First-principles data

Task: estimate the r2SCAN+rVV10 result for the (101) facet of Fe-Cu-Al compound FeCu2Al4 [I4/mmm] (11.5-Å-thick slab).
Answer: work function 4.59 eV